Computed values

A surface Al atom (bonded to 3 O, and to N of the adsorbate; 0.3 Å above the adsorbate-free surface's top heavy atom; one of 3 alike) beside intact adsorbed Zr(NEtMe)4 on bare α-Al2O3(0001) (coverage 0.73 per nm²) was studied in PBEsol ΔSCF on r2SCAN+rVV10 geometries (remark: its lab check passed, but had no case like this), where its core-level Al 2p3/2 binding-energy shift (relative to the substrate's own line) equals -0.59 eV.